Crystal; Case; Method; Shortest Cu-Ni distance from the solute [Å]; Shortest Cu-Al distance from the solute [Å]; Bader charge of the Cu solute [e]; Voronoi volume of the Cu solute [Å³]
Cu-for-Ni substitution at the Σ5 (210)[001] symmetric tilt grain boundary in NiAl of CsCl type; solute at its minimum-energy site, area per solute 0.73 nm²; r2SCAN; 2.45; 2.45; -1.12; 12.5